Calculated properties

r2SCAN predicts that zinc interfacial diffusion at the coincidence-lattice interface of Cu(111) against Al-terminated Al2O3(0001) in its α phase (domain-matched at 13:4 surface unit cells, 13.9° twist, Al2O3 carrying strains of -4.2% and -4.2%) (remark: this method missed its lab check; an idealized interface; the cell's two interfaces act on each other across the thin layer) has an energy of the substitutional Zn above the most stable state of Zn there of 0.00 eV.